First-principles data

Q: What does r2SCAN give for an H atom (neighbours Ga at 1.67 Å (which has 4 O), Zn at 1.76 Å (3 O); nearest O at 2.61 and 2.62 Å) at an O vacancy holding two H (charge 0; as two H on metals; the missing O was bonded to 2 Ga and 1 Zn; nearest metals Ga at 1.8 Å, Zn at 2.0 Å, Zn at 3.0 Å, Zn at 3.1 Å and Ga at 3.2 Å) in a-GaZnO (Ga:Zn = 1:1) (remark: such values missed their lab check, which had only other elements; a learned potential made the glass; includes a lasting rearrangement of the glass)?
A: The ²H quadrupole coupling C_Q (eQV_zz/h) is 0.078 MHz and the EFG asymmetry parameter η is 0.14.

Q: What does LAK on r2SCAN geometries give for an H atom (neighbours Ga at 1.62 Å (which has 3 O), Zn at 1.81 Å (3 O); nearest O at 2.71 and 2.75 Å) at an O vacancy holding two H (charge 0; as two H on metals; the missing O was bonded to 2 Ga and 1 Zn; nearest metals Ga at 1.8 Å, Zn at 2.0 Å, Ga at 2.8 Å, Zn at 3.2 Å and Zn at 3.3 Å) in a-GaZnO (Ga:Zn = 1:5) (remark: such values missed their lab check, which had only other elements; a learned potential made the glass; includes a lasting rearrangement of the glass)?
A: The ²H quadrupole coupling C_Q (eQV_zz/h) is 0.067 MHz and the EFG asymmetry parameter η is 0.36.